First-principles data

Q: What does CCSD(T)//ωB97X-D3(BJ) give for the gas-phase dissociative ionization e⁻ + HNiPr2 → NiPr2⁺ (rearranged) + H + 2 e⁻ (parent molecule: diisopropylamine)?
A: The thermochemical reaction threshold ΔE(0 K) is 9.10 eV.

Q: What does B2GP-PLYP-D3(BJ)//ωB97X-D3(BJ) give for the reaction ZrF4(C2H4)(g) + e⁻ → ZrF3(C2H4)⁺(g) + F(g) + 2e⁻ (remark: not checked against measurements)?
A: The thermochemical reaction threshold ΔE(0 K) is 13.08 eV.

Task: estimate the r2SCAN-D4//ωB97X-D3(BJ) result for the gas-phase dissociative ionization e⁻ + RhCp(CO)(PF3) → RhCp(CO) + PF3⁺ + 2 e⁻ (remark: not checked against measurements; a ground state's spin is unsure).
Answer: thermochemical reaction threshold ΔE(0 K) 13.60 eV

Q: What does r2SCAN-D4//ωB97X-D3(BJ) give for the gas-phase dissociative ionization e⁻ + SiH3CH2SiH2Me → SiH2Me⁺ + CH2SiH3 + 2 e⁻ (parent molecule: 1,3-disilabutane) (remark: not checked against measurements)?
A: The thermochemical reaction threshold ΔE(0 K) is 10.99 eV.

Task: estimate the PBE0-D3(BJ)//ωB97X-D3(BJ) result for the gas-phase dissociative electron attachment e⁻ + Si(OH)(OEt) → Si(OEt) + OH⁻ (remark: not checked against measurements).
Answer: thermochemical reaction threshold ΔE(0 K) 3.55 eV

Q: What does ωB97M-V//ωB97X-D3(BJ) give for the gas-phase dissociative electron attachment e⁻ + Ge(CH2SiMe3)Cl3 → Ge(CH2SiMe3)Cl2 + Cl⁻ (remark: not checked against measurements)?
A: The thermochemical reaction threshold ΔE(0 K) is 0.41 eV.

Q: What does CCSD(T)//ωB97X-D3(BJ) give for the reaction MoOFCl(g) + e⁻ → MoOCl⁺(g) + F(g) + 2e⁻ (remark: not checked against measurements; some of this molecule's thresholds have a large triples correction)?
A: The thermochemical reaction threshold ΔE(0 K) is 13.93 eV.

Q: What does r2SCAN-D4//ωB97X-D3(BJ) give for the gas-phase dissociative electron attachment e⁻ + Ru(MeCp)H → RuH + MeCp⁻ (remark: not checked against measurements)?
A: The thermochemical reaction threshold ΔE(0 K) is 2.15 eV.

Q: What does r2SCAN-D4//ωB97X-D3(BJ) give for the CF2C⁻ + H fragmentation pathway of electron attachment to an isolated CF2=CH molecule (parent molecule: 2,2-difluorovinyl radical) (remark: not checked against measurements)?
A: The thermochemical reaction threshold ΔE(0 K) is 2.14 eV.

Task: estimate the CCSD(T)//ωB97X-D3(BJ) result for the reaction SiClBr2(g) + e⁻ → SiBr2⁺(g) + Cl(g) + 2e⁻ (remark: not checked against measurements).
Answer: thermochemical reaction threshold ΔE(0 K) 12.06 eV

Task: estimate the PBE0-D3(BJ)//ωB97X-D3(BJ) result for the gas-phase dissociative electron attachment e⁻ + ScCl3(CO) → ScCl2(CO) + Cl⁻ (remark: not checked against measurements).
Answer: thermochemical reaction threshold ΔE(0 K) 1.09 eV

Task: estimate the r2SCAN-D4//ωB97X-D3(BJ) result for the gas-phase dissociative electron attachment e⁻ + InCl(OMe) → InCl + OCH3⁻ (remark: not checked against measurements).
Answer: thermochemical reaction threshold ΔE(0 K) -0.31 eV

Q: What does r2SCAN-D4//ωB97X-D3(BJ) give for the gas-phase dissociative ionization e⁻ + GeMe3(OPh) → GeMe3 + OPh⁺ + 2 e⁻ (remark: not checked against measurements)?
A: The thermochemical reaction threshold ΔE(0 K) is 11.90 eV.

Q: What does r2SCAN-D4//ωB97X-D3(BJ) give for electron-impact dissociative attachment of TiCl4(AsH3) gas forming TiCl3(AsH3) and Cl⁻ (remark: not checked against measurements)?
A: The thermochemical reaction threshold ΔE(0 K) is 0.13 eV.

Q: What does PBE0-D3(BJ)//ωB97X-D3(BJ) give for the gas-phase ion-pair formation e⁻ + MoOCl(NEt2) → MoCl(NEt2)⁺ (rearranged) + O⁻ + e⁻ (remark: not checked against measurements; a ground state's spin is unsure)?
A: The thermochemical reaction threshold ΔE(0 K) is 11.50 eV.

Q: What does PBE0-D3(BJ)//ωB97X-D3(BJ) give for the gas-phase dissociative ionization e⁻ + TeH(SH) → Te(SH) + H⁺ + 2 e⁻ (remark: not checked against measurements)?
A: The thermochemical reaction threshold ΔE(0 K) is 16.12 eV.